Relaxed structures from a DFT study of Si on B's site next to a vacancy of B in BAs (F-43m)

They can include metastable forms and reference structures, such as a clean host or a free molecule. Learned potentials proposed many of the starting structures, and made any amorphous part.

A periodic cell (As128B126Si, charge -2), relaxed in HSE06:
255
Lattice="-9.5425 9.5425 9.5425 9.5425 -9.5425 9.5425 9.5425 9.5425 -9.5425" pbc="T T T"
B 9.533 9.534 -9.533
As 8.343 8.351 -8.344
B 9.539 7.157 -7.154
B 7.152 9.541 -7.153
As 8.349 5.965 -5.96
As 5.962 8.349 -5.963
As 8.347 10.735 -5.966
B 4.768 4.768 -4.768
B 9.553 4.789 -4.758
B 7.155 7.157 -4.768
B 4.773 9.543 -4.774
B 9.538 9.542 -4.775
B 4.767 14.314 -4.767
As 8.357 3.61 -3.558
As 13.124 3.581 -3.575
As 5.963 5.961 -3.576
As 10.743 5.976 -3.575
As 3.586 8.348 -3.586
As 8.347 8.351 -3.578
As 5.961 10.736 -3.58
As 3.575 13.122 -3.575
B 9.543 2.393 -2.373
B 2.395 4.762 -2.396
B 7.158 4.785 -2.367
B 11.931 4.775 -2.381
B 4.773 7.157 -2.386
B 9.543 7.162 -2.381
B 2.4 9.543 -2.401
B 7.151 9.545 -2.389
B 4.769 11.929 -2.384
B 2.381 14.316 -2.381
As 8.351 1.189 -1.186
As 13.126 1.193 -1.185
As 1.201 3.568 -1.201
As 5.958 3.577 -1.192
As 10.737 3.582 -1.186
As 15.507 3.572 -1.197
As 3.584 5.956 -1.196
As 8.349 5.972 -1.183
As 1.219 8.346 -1.219
As 5.964 8.35 -1.192
As 3.58 10.735 -1.193
As 8.342 10.735 -1.197
As 1.191 13.122 -1.192
As 5.96 13.116 -1.184
B 9.549 0.01 0.01
B 14.317 0 0.004
B 2.396 2.374 -0.008
B 7.159 2.389 0
B 11.931 2.387 0.005
B 0.006 4.759 -0.007
B 4.781 4.775 0.007
B 9.544 4.777 0.007
B 2.394 7.151 -0.004
B 7.158 7.165 0.008
B 0.039 9.545 -0.04
B 4.772 9.543 0.001
B 2.386 11.929 0.001
B 7.153 11.926 0.003
B -0.004 14.313 0.003
B 4.762 14.306 0.01
B 2.381 16.698 -0.001
As -1.086 8.256 1.085
As 8.346 -1.188 1.189
As 13.12 -1.192 1.195
As 1.193 1.19 1.188
As 5.964 1.191 1.186
As 10.739 1.193 1.2
As 15.508 1.193 1.195
As -1.192 3.575 1.191
As 3.587 3.57 1.187
As 8.348 3.579 1.194
As 13.121 3.579 1.196
As 1.215 5.94 1.19
As 5.964 5.969 1.198
As 10.736 5.968 1.2
As 3.581 8.348 1.193
As 8.353 8.354 1.196
As 1.198 10.735 1.195
As 5.965 10.734 1.197
As -1.2 13.127 1.199
As 3.58 13.118 1.2
As 1.192 15.51 1.194
B 4.771 -2.381 2.383
B 9.534 -2.378 2.384
B 14.31 -2.386 2.387
B 2.386 -0.001 2.383
B 7.154 0.002 2.383
B 11.931 0.002 2.391
B 0.003 2.381 2.383
B 4.776 2.381 2.383
B 9.539 2.384 2.389
B 14.315 2.386 2.387
B -2.384 4.768 2.384
B 2.401 4.755 2.385
B 7.159 4.775 2.389
B 11.919 4.761 2.392
B 0.031 7.12 2.388
B 4.774 7.16 2.39
B 9.548 7.167 2.395
B 2.389 9.541 2.387
B 7.159 9.544 2.388
B 4.77 11.925 2.39
B 0.023 11.952 2.389
B -2.396 14.314 2.395
B 2.393 14.323 2.387
Si -2.461 9.459 2.46
As 3.583 -3.571 3.578
As 8.344 -3.574 3.578
As 1.193 -1.191 3.577
As 5.962 -1.19 3.576
As 10.734 -1.193 3.578
As 3.579 1.191 3.576
As 8.345 1.191 3.577
As 13.122 1.194 3.581
As -3.581 3.581 3.581
As 1.196 3.572 3.578
As 5.964 3.578 3.577
As 10.726 3.574 3.582
As -1.198 5.958 3.586
As 3.58 5.963 3.578
As 8.353 5.966 3.581
As 13.095 5.953 3.586
As 1.194 8.351 3.581
As 5.966 8.353 3.58
As 3.58 10.735 3.583
As -3.586 13.113 3.585
As 1.209 13.142 3.585
As -1.111 10.841 3.696
As -3.823 8.291 3.823
B 4.771 -4.77 4.77
B 2.39 -2.379 4.772
B 7.152 -2.382 4.768
B 11.928 -2.386 4.769
B 4.77 0 4.77
B 9.541 0 4.77
B -2.387 2.386 4.77
B 2.386 2.381 4.768
B 7.152 2.382 4.772
B 11.926 2.386 4.773
B 0.004 4.765 4.765
B 4.772 4.772 4.771
B 9.532 4.764 4.78
B -2.395 7.126 4.779
B 2.386 7.156 4.772
B 7.159 7.161 4.771
B 11.925 7.157 4.808
B 0.024 9.538 4.809
B 4.772 9.543 4.772
B 2.389 11.93 4.777
B 7.158 11.924 4.766
B -2.393 11.969 4.849
As -5.933 8.389 5.933
As -3.621 10.686 5.915
As 5.964 -3.579 5.962
As 10.738 -3.586 5.958
As 3.578 -1.189 5.963
As 8.349 -1.194 5.961
As 1.185 1.193 5.958
As 5.959 1.193 5.962
As 10.735 1.193 5.962
As -1.196 3.579 5.964
As 3.574 3.581 5.961
As 8.342 3.575 5.962
As -3.587 5.953 5.989
As 1.186 5.966 5.962
As 5.964 5.971 5.959
As 10.728 5.961 5.961
As -1.216 8.355 5.972
As 3.579 8.353 5.964
As 8.356 8.351 5.964
As 1.209 10.739 5.99
As 5.966 10.734 5.963
As -5.958 13.098 5.957
B 7.157 -4.787 7.142
B 9.546 -2.391 7.148
B 2.372 0 7.147
B 7.155 4.78 7.149
B -4.737 11.919 7.148
B 4.77 -2.387 7.156
B 7.155 -0.002 7.153
B -0.006 2.387 7.153
B 4.765 2.387 7.153
B 9.541 2.386 7.156
B -2.393 4.761 7.166
B 2.381 4.776 7.154
B -4.809 7.157 7.16
B -0.007 7.164 7.153
B 4.77 7.163 7.152
B 9.543 7.156 7.161
B -7.16 9.509 7.16
B 2.395 9.543 7.17
B 7.159 9.541 7.156
B -2.39 9.581 7.16
B 4.774 11.924 7.156
As 8.352 -3.603 8.327
As 5.961 -1.192 8.348
As 3.552 1.196 8.333
As 8.347 1.193 8.344
As 1.185 3.582 8.347
As 5.957 3.6 8.333
As -1.201 5.968 8.349
As 3.574 5.976 8.341
As 8.348 5.967 8.35
As -3.585 8.355 8.331
As 5.965 8.351 8.349
As -5.959 10.728 8.328
As 3.579 -3.576 8.356
As 1.189 -1.189 8.354
As -5.961 5.961 8.356
As -8.355 8.356 8.354
As 1.188 8.353 8.353
B 7.159 -7.161 9.539
B 4.777 -4.778 9.538
B 2.389 -2.379 9.549
B 7.154 -2.422 9.511
B -0.01 0.01 9.535
B 4.733 -0.004 9.518
B 2.373 2.393 9.542
B 7.153 2.41 9.519
B -0.008 4.777 9.541
B 4.758 4.789 9.532
B -2.396 7.167 9.536
B 2.381 7.162 9.542
B 7.153 7.157 9.546
B -4.772 9.543 9.534
As 5.956 -3.584 10.74
As 1.186 1.189 10.733
As 5.845 1.299 10.653
As -1.195 3.579 10.736
As 3.557 3.61 10.727
As -3.581 5.966 10.732
As 1.183 5.972 10.736
As 5.959 5.965 10.735
As -5.964 8.351 10.729
As 3.57 -1.188 10.758
B 4.763 -2.416 11.937
B 2.382 0.039 11.932
B 0 2.389 11.926
B 4.693 2.426 11.935
B -2.39 4.775 11.926
B 2.367 4.785 11.927
As 1.211 -1.187 13.127
As -1.187 1.191 13.121
As -3.578 3.578 13.121
As 1.192 3.577 13.127
As 3.576 5.961 13.121
As 3.627 1.144 13.162
B 0.008 0 14.314
B 2.394 2.377 14.279
B -0.007 4.775 14.303
As 1.214 1.185 15.501
As -1.188 3.57 15.498
B 0.008 2.374 16.688
As -1.188 1.19 17.891

A periodic cell (As128B126Si, net moment 2 μB), relaxed in DD-r2SCAN (10.7% exact exchange):
255
Lattice="-9.5469 9.5469 9.5469 9.5469 -9.5469 9.5469 9.5469 9.5469 -9.5469" pbc="T T T"
B 7.137 9.551 -7.137
As 5.952 8.351 -5.952
B 4.775 4.785 -4.775
B 7.162 7.16 -4.769
B 4.766 9.548 -4.766
B 4.774 14.314 -4.774
As 3.585 3.597 -3.586
As 8.352 3.575 -3.572
As 13.124 3.582 -3.583
As 5.969 5.971 -3.577
As 10.741 5.965 -3.579
As 3.576 8.356 -3.576
As 8.357 8.354 -3.579
As 5.97 10.737 -3.58
As 3.583 13.116 -3.583
B 4.778 2.413 -2.38
B 9.545 2.383 -2.383
B 2.391 4.787 -2.391
B 7.169 4.784 -2.384
B 11.933 4.774 -2.386
B 4.776 7.167 -2.386
B 9.552 7.163 -2.385
B 2.384 9.547 -2.385
B 7.164 9.547 -2.386
B 4.777 11.928 -2.387
B 2.389 14.303 -2.39
As 8.349 1.192 -1.194
As 1.194 3.604 -1.194
As 5.975 3.597 -1.196
As 10.739 3.58 -1.194
As 3.583 5.977 -1.193
As 8.36 5.974 -1.192
As 1.191 8.356 -1.191
As 5.971 8.356 -1.192
As 3.582 10.738 -1.192
As 1.193 13.116 -1.193
As 5.978 13.113 -1.192
As 3.603 15.472 -1.186
B 2.438 2.441 -0.015
B 7.156 2.39 -0.005
B 11.932 2.385 -0.003
B 0.001 4.79 -0.002
B 4.79 4.795 -0.002
B 9.548 4.775 0
B 2.388 7.166 0.001
B 7.169 7.168 0.002
B -0.003 9.547 0.002
B 4.777 9.547 0.002
B 2.387 11.927 0.002
B -0.004 14.303 0.004
B 4.789 14.294 0.003
B 2.396 16.646 0.005
As 5.954 1.196 1.178
As 10.738 1.19 1.187
As 15.511 1.193 1.188
As -1.189 3.591 1.189
As 3.604 3.617 1.197
As 8.352 3.58 1.19
As 13.126 3.578 1.189
As 1.194 5.977 1.197
As 5.977 5.979 1.194
As 10.741 5.967 1.195
As -1.197 8.355 1.197
As 3.582 8.356 1.195
As 8.36 8.357 1.198
As 1.191 10.737 1.194
As 5.973 10.739 1.197
As -1.197 13.117 1.197
As 3.582 13.117 1.197
As 1.195 15.487 1.198
As 1.311 1.298 1.275
As -1.28 17.798 1.28
B 9.545 -2.379 2.378
B 2.425 -0.006 2.411
B 7.154 0.002 2.378
B 11.933 0 2.382
B 0 2.415 2.408
B 4.778 2.393 2.382
B 9.545 2.38 2.378
B 14.32 2.386 2.384
B -2.388 4.776 2.387
B 2.392 4.79 2.392
B 7.163 4.776 2.385
B 11.932 4.765 2.382
B -0.002 7.165 2.39
B 4.779 7.166 2.389
B 9.552 7.163 2.392
B -2.391 9.547 2.39
B 2.384 9.546 2.386
B 7.169 9.549 2.393
B -0.002 11.927 2.391
B 4.775 11.929 2.388
B -2.39 14.311 2.39
B 2.385 14.304 2.395
B 0.008 16.666 2.416
As 8.352 -3.568 3.57
As 13.124 -3.575 3.578
As 1.196 -1.195 3.582
As 5.965 -1.192 3.573
As 10.738 -1.191 3.576
As -1.188 1.193 3.582
As 3.603 1.196 3.596
As 8.349 1.192 3.574
As 13.126 1.19 3.577
As -3.578 3.577 3.578
As 1.199 3.602 3.596
As 5.971 3.582 3.579
As 10.739 3.566 3.569
As -1.195 5.97 3.582
As 3.584 5.976 3.586
As 8.357 5.964 3.58
As 13.128 5.955 3.575
As -3.587 8.353 3.587
As 1.192 8.356 3.583
As 5.973 8.355 3.582
As -1.198 10.738 3.584
As 3.575 10.738 3.576
As -3.585 13.124 3.584
As 1.193 13.116 3.587
As -1.195 15.49 3.601
As 3.578 15.512 3.575
B 4.773 -4.772 4.771
B 9.548 -4.752 4.757
B 2.389 -2.39 4.774
B 7.158 -2.381 4.768
B 11.932 -2.38 4.771
B 0.004 0 4.775
B 4.784 -0.002 4.782
B 9.544 0 4.769
B -2.385 2.386 4.773
B 2.391 2.389 4.776
B 7.158 2.382 4.772
B 11.933 2.381 4.769
B 9.543 4.747 4.757
B -0.001 4.784 4.783
B 4.776 4.775 4.774
B 11.93 7.142 4.772
B -2.392 7.16 4.777
B 2.386 7.164 4.777
B 7.168 7.161 4.776
B -0.003 9.546 4.776
B 4.765 9.545 4.763
B -4.788 9.551 4.788
B -2.391 11.931 4.778
B 2.385 11.927 4.777
B 0.002 14.306 4.786
As 8.35 -5.93 5.942
As 10.733 5.925 5.944
As 5.95 10.743 5.944
As 5.961 -3.57 5.962
As 10.74 -3.57 5.964
As 3.58 -1.192 5.967
As 8.351 -1.191 5.964
As 1.197 1.194 5.968
As 5.97 1.191 5.971
As 10.739 1.191 5.965
As -1.189 3.578 5.968
As 3.583 3.582 5.969
As 8.35 3.57 5.964
As -3.576 5.955 5.966
As 1.193 5.973 5.972
As 5.972 5.965 5.968
As -5.959 8.31 5.959
As 8.375 8.348 5.969
As -1.198 8.355 5.969
As 3.58 8.355 5.967
As -3.589 10.746 5.974
As 1.191 10.738 5.969
B 9.561 -7.106 7.109
B 7.136 9.541 7.122
B 7.155 -4.757 7.154
B 4.77 -2.383 7.161
B 9.546 -2.381 7.158
B 2.387 0 7.161
B 7.161 -0.001 7.163
B 0.003 2.385 7.161
B 4.77 2.38 7.161
B 9.545 2.38 7.16
B -2.382 4.765 7.162
B 2.386 4.774 7.16
B 7.151 4.757 7.162
B -4.773 7.142 7.164
B 9.542 7.099 7.15
B -0.003 7.163 7.162
B 4.773 7.157 7.158
B -2.394 9.548 7.159
B 2.385 9.547 7.16
B 4.77 11.936 7.156
As -8.12 8.217 8.12
As 5.951 -5.945 8.347
As -3.591 8.355 8.348
As 3.579 10.741 8.35
As -5.991 10.773 8.298
As 3.575 -3.574 8.354
As 8.35 -3.57 8.352
As 1.195 -1.191 8.356
As 5.964 -1.191 8.355
As -1.187 1.19 8.355
As 3.577 1.191 8.355
As 8.352 1.19 8.356
As 1.193 3.58 8.355
As 5.96 3.569 8.354
As 8.349 5.94 8.351
As -1.196 5.967 8.353
As 3.578 5.965 8.353
As 1.191 8.356 8.351
As 5.964 8.352 8.351
B 7.139 -7.132 9.546
B 4.764 -4.763 9.548
B 2.385 -2.384 9.55
B 7.157 -2.382 9.549
B 4.77 -0.001 9.55
B -2.378 2.38 9.549
B 2.383 2.383 9.549
B 7.156 2.38 9.549
B -0.001 4.775 9.546
B 4.76 4.759 9.545
B 7.13 7.119 9.539
B -2.392 7.163 9.542
B 2.385 7.163 9.541
Si -9.456 9.478 9.456
B -0.003 9.547 9.542
B 4.771 9.546 9.543
B -4.8 9.559 9.515
B 0.004 0 9.55
As 5.965 -3.577 10.742
As 3.578 -1.192 10.745
As 1.194 1.192 10.745
As 5.962 1.191 10.744
As -1.191 3.58 10.741
As 3.572 3.575 10.742
As 5.945 5.943 10.742
As -3.58 5.964 10.736
As 1.192 5.974 10.734
As -5.97 8.348 10.718
As -1.198 8.357 10.734
As 3.578 8.354 10.736
B 4.769 -2.387 11.939
B 2.388 0.001 11.941
B 0.005 2.391 11.938
B 4.768 2.384 11.937
B -2.385 4.776 11.931
B 2.384 4.784 11.925
B -4.777 7.161 11.925
B 4.768 7.16 11.931
As 1.198 -1.192 13.138
As -1.178 1.196 13.139
As 3.573 1.2 13.136
As -3.58 3.582 13.123
As 1.195 3.597 13.118
B 0.032 0.012 14.347
B -2.382 2.393 14.316
B 2.38 2.413 14.315
As 1.248 1.226 15.538
As -1.276 1.298 17.782

A periodic cell (As128B126Si, charge -1, net moment 1 μB), relaxed in DD-r2SCAN (10.7% exact exchange):
255
Lattice="-9.5469 9.5469 9.5469 9.5469 -9.5469 9.5469 9.5469 9.5469 -9.5469" pbc="T T T"
B 9.546 7.16 -7.16
B 7.161 9.545 -7.161
As 8.352 5.967 -5.963
As 5.968 8.352 -5.968
As 8.353 10.738 -5.969
As 5.966 13.122 -5.966
B 4.768 4.773 -4.768
B 9.552 4.788 -4.761
B 7.158 7.161 -4.771
B 4.775 9.546 -4.775
B 9.543 9.545 -4.776
B 7.16 11.93 -4.774
B 4.77 14.311 -4.77
As 8.356 3.609 -3.554
As 13.129 3.582 -3.577
As 5.966 5.967 -3.577
As 10.746 5.976 -3.576
As 3.584 8.352 -3.584
As 8.351 8.354 -3.579
As 5.964 10.738 -3.581
As 3.577 13.121 -3.577
B 4.811 2.394 -2.384
B 9.548 2.394 -2.373
B 2.394 4.767 -2.394
B 7.16 4.791 -2.366
B 11.935 4.776 -2.383
B 4.774 7.161 -2.386
B 9.547 7.165 -2.382
B 2.394 9.547 -2.394
B 7.154 9.548 -2.39
B 4.771 11.93 -2.384
B 2.387 14.323 -2.387
As 8.363 1.192 -1.179
As 13.132 1.191 -1.187
As 1.2 3.573 -1.2
As 5.964 3.59 -1.184
As 10.743 3.583 -1.187
As 15.514 3.571 -1.199
As 3.584 5.962 -1.194
As 8.353 5.977 -1.183
As 1.208 8.349 -1.208
As 5.965 8.354 -1.192
As 3.579 10.738 -1.191
As 8.345 10.738 -1.199
As 1.192 13.128 -1.192
As 5.966 13.116 -1.183
B 9.556 0.008 0.013
B 14.323 -0.002 0.004
B 2.395 2.38 -0.005
B 7.163 2.392 0.002
B 11.935 2.384 0.003
B 16.709 2.381 -0.003
B 0.005 4.762 -0.005
B 4.782 4.782 0.011
B 9.546 4.777 0.005
B 14.323 4.761 -0.008
B 2.393 7.155 -0.001
B 7.16 7.167 0.008
B 4.773 9.546 0.003
B 0.021 9.55 -0.021
B 9.534 9.555 -0.009
B 2.385 11.934 0.002
B 7.157 11.929 0.005
B -0.002 14.321 0.002
B 4.773 14.317 0.003
As -1.114 8.258 1.114
As 3.583 -1.191 1.189
As 8.352 -1.189 1.194
As 13.126 -1.193 1.196
As 1.197 1.192 1.189
As 5.968 1.194 1.19
As 10.746 1.191 1.202
As 15.516 1.191 1.194
As -1.191 3.573 1.191
As 3.589 3.575 1.191
As 8.352 3.581 1.197
As 13.126 3.573 1.192
As 1.213 5.944 1.192
As 5.966 5.974 1.201
As 10.738 5.967 1.197
As 3.581 8.352 1.196
As 8.353 8.358 1.195
As 1.194 10.74 1.2
As 5.967 10.737 1.198
As -1.202 13.133 1.202
As 3.58 13.127 1.197
As 1.194 15.518 1.192
As -1.191 17.9 1.191
B 4.773 -2.384 2.385
B 9.539 -2.379 2.387
B 14.318 -2.386 2.389
B 2.387 -0.002 2.385
B 7.157 0.001 2.386
B 11.937 0.001 2.393
B 0.003 2.381 2.385
B 4.777 2.383 2.386
B 9.542 2.382 2.39
B 14.321 2.383 2.387
B -2.385 4.764 2.385
B 2.399 4.759 2.388
B 7.161 4.776 2.391
B 11.918 4.751 2.385
B 0.028 7.122 2.395
B 4.775 7.164 2.393
B 9.548 7.165 2.391
B 2.388 9.545 2.39
B 7.161 9.548 2.39
B 4.773 11.933 2.389
B 0.018 11.957 2.392
B -2.399 14.319 2.399
B 2.394 14.33 2.387
Si -2.491 9.482 2.491
As 3.584 -3.574 3.581
As 8.346 -3.573 3.581
As 13.124 -3.58 3.581
As 1.193 -1.193 3.579
As 5.964 -1.19 3.579
As 10.739 -1.193 3.581
As 3.581 1.191 3.579
As 8.349 1.191 3.58
As 13.128 1.191 3.583
As 1.199 3.571 3.58
As 5.966 3.58 3.58
As 10.73 3.569 3.581
As -1.191 5.948 3.587
As 13.103 5.933 3.571
As 3.581 5.966 3.581
As 8.354 5.969 3.581
As 1.195 8.354 3.585
As 5.968 8.357 3.583
As 3.58 10.742 3.583
As -3.592 13.118 3.592
As 1.207 13.148 3.588
As -1.116 10.845 3.709
As -3.827 8.228 3.828
B 4.773 -4.773 4.773
B 9.536 -4.765 4.765
B 2.39 -2.382 4.775
B 7.153 -2.383 4.772
B 11.933 -2.386 4.773
B 4.772 0.001 4.773
B 9.544 -0.001 4.774
B 2.388 2.381 4.772
B 7.158 2.386 4.774
B 11.93 2.383 4.776
B 0.008 4.761 4.771
B 4.774 4.774 4.774
B 9.543 4.77 4.774
B -2.383 7.111 4.787
B 2.387 7.158 4.776
B 7.162 7.163 4.774
B 0.025 9.54 4.815
B 4.774 9.548 4.775
B 2.389 11.935 4.779
B 7.161 11.93 4.77
B -2.406 11.968 4.857
As 5.966 -3.581 5.966
As 10.741 -3.585 5.963
As 3.58 -1.191 5.967
As 8.351 -1.195 5.966
As 1.187 1.191 5.962
As 5.964 1.195 5.967
As 10.738 1.191 5.968
As -1.192 3.573 5.968
As 3.577 3.582 5.965
As 8.35 3.58 5.967
As -3.571 5.933 5.991
As 1.189 5.967 5.967
As 5.966 5.973 5.963
As 10.739 5.966 5.963
As -5.957 8.333 5.957
As -1.212 8.356 5.979
As 3.58 8.356 5.967
As 8.358 8.356 5.964
As -3.623 10.694 5.957
As 1.21 10.744 5.993
As 5.968 10.738 5.966
As -5.962 13.111 5.962
B 7.159 -4.788 7.147
B -7.14 9.555 7.139
B 4.771 -2.389 7.16
B 9.548 -2.391 7.154
B 2.374 -0.001 7.151
B 7.157 -0.001 7.159
B -0.003 2.384 7.158
B 4.768 2.388 7.158
B 9.545 2.387 7.162
B -2.385 4.751 7.176
B 2.383 4.776 7.159
B 7.16 4.783 7.153
B -4.765 7.158 7.158
B -0.005 7.164 7.159
B 4.772 7.165 7.157
B 9.552 7.163 7.157
B 2.396 9.546 7.173
B 7.162 9.545 7.16
B -2.38 9.587 7.174
B 4.775 11.928 7.159
As 8.355 -3.603 8.334
As 3.554 1.197 8.337
As 5.959 3.601 8.34
As 3.576 5.976 8.348
As -8.342 8.358 8.342
As -3.571 8.364 8.347
As -5.951 10.748 8.341
As 3.58 -3.58 8.358
As 1.189 -1.191 8.357
As 5.962 -1.193 8.352
As 8.347 1.193 8.353
As 1.187 3.583 8.351
As -5.963 5.966 8.354
As -1.197 5.967 8.356
As 8.355 5.971 8.353
As 1.19 8.356 8.358
As 5.968 8.354 8.354
B 7.152 -2.425 9.519
B 4.732 -0.007 9.522
B 2.373 2.394 9.546
B 7.155 2.41 9.529
B -0.005 4.777 9.548
B 4.761 4.787 9.542
B -7.157 7.163 9.542
B -2.391 7.165 9.546
B 2.382 7.165 9.547
B 7.16 7.16 9.548
B -9.543 9.546 9.543
B -4.772 9.547 9.541
B 2.388 -2.383 9.552
As 5.96 -3.599 10.738
As 1.179 1.192 10.731
As 5.838 1.298 10.663
As -1.197 3.581 10.742
As 3.554 3.609 10.739
As -3.581 5.969 10.74
As 1.183 5.977 10.741
As 5.963 5.967 10.742
As 3.568 -1.191 10.759
B 4.76 -2.436 11.93
B 2.373 0.04 11.927
B -0.002 2.392 11.931
B -2.391 4.776 11.933
B 2.366 4.791 11.934
B 4.69 2.42 11.954
As 1.199 -1.183 13.118
As -1.19 1.194 13.126
As -3.58 3.58 13.128
As 1.184 3.59 13.13
As 3.589 1.147 13.171
B 2.389 -2.389 14.312
B 0.006 0.001 14.319
B 2.384 2.394 14.283
As 1.206 1.201 15.498
As -1.191 3.575 15.505
B 0.005 2.38 16.699
As -1.189 1.192 17.896
